DFT results

Within MS-PBEl, a Hf-on-Ta substitution (13-fold site) in tetragonal Ta3Mn (space group P4/mmm) (1 out of 24) (remark: doubtful: it includes the strain energy of another functional's geometry) is found to have a substitution energy of 0.21 eV.

Within r2SCAN+D3(BJ)-ATM, a Mo-on-Nb substitution in tetragonal KNaLaNbO5 (space group P4/nmm) (1 out of 4) is found to have a substitution energy of 3.11 eV.

A Br-on-Se substitution in rhombohedral SrLaAsSe (space group R3m) (1 out of 7) was studied in PET-OMat-S (machine-learned potential), where its substitution energy equals 0.26 eV.

Within DFT (PBEsol), a Mn-on-Cr substitution (site 1 of 2) in trigonal MoCrC2 (space group P-3m1) (1 out of 8) is found to have a substitution energy of 0.11 eV.

A Sb-on-Mn substitution in full-Heusler MnCo2Al (1 out of 8) was studied in PET-OMat-S (machine-learned potential), where its substitution energy equals 0.83 eV.

Within PET-OMat-S (machine-learned potential), a Sb-on-Se substitution in tetragonal CuAl2Se4 (space group P-42m) (1 out of 16) is found to have a substitution energy of 1.37 eV.

Within DFT (PBEsol), Cl substituting for S (site 3 of 4) in WSnS4 (space group P-3m1) (1 in 24) (remark: doubtful: it includes the strain energy of another functional's geometry) is found to have a substitution energy of 1.13 eV.

Within HSE06 hybrid DFT, a Li-on-Na substitution in cubic KNaTa2O6 (space group Fm-3m) (1 out of 4) (remark: doubtful: it includes the strain energy of another functional's geometry) is found to have a substitution energy of 0.01 eV.

An As-on-N substitution in rhombohedral Ba4N2FBr (space group R-3m) (1 out of 8) was studied in HSE06 hybrid DFT, where its substitution energy equals -0.72 eV.

A S-on-N substitution in hexagonal tripotassium nitride (space group P63/mcm) (1 out of 6) was studied in MACE-MPA-0 (machine-learned potential), where its substitution energy equals -4.28 eV.

A La-on-Y substitution in orthorhombic Y2FePt3Si4 (space group C222) (1 out of 6) was studied in r2SCAN meta-GGA, where its substitution energy equals 0.22 eV.

A S-on-As substitution in monoclinic Ga6P4AsSb (space group Pm) (1 out of 4) was studied in BEEF-vdW (remark: doubtful: it includes the strain energy of another functional's geometry), where its substitution energy equals 0.03 eV.

Cl substituting for F (site 1 of 3) in Na3ScF6 (space group P21/c) (1 in 24) was studied in SevenNet-0 (machine-learned potential), where its substitution energy equals 2.43 eV.

Within DFT (PBEsol), Co substituting for Pd (site 2 of 2) in HfFePd6 (space group P63/mmc) (1 in 24) is found to have a substitution energy of 0.98 eV.

Within MS0, an In-on-Fe substitution in monoclinic Rb3FeO3 (space group C2/m) (1 out of 4) (remark: doubtful: it includes the strain energy of another functional's geometry) is found to have a substitution energy of 0.39 eV.

Within N12, a Re-on-Sc substitution in orthorhombic yttrium orthoscandate (space group Pnma) (1 out of 8) (remark: doubtful: it includes the strain energy of another functional's geometry) is found to have a substitution energy of 7.69 eV.